Computed values

RPBE predicts that ordered Ta0.6Nb0.4C (space group R-3m, rhombohedral) has a density of states within about 0.2 eV of the Fermi level of 0.326 states/eV per atom.